{"compound": "pyrite iridium(IV) oxide", "method": "DFT-PBEsol", "bulk modulus K [GPa]": 329}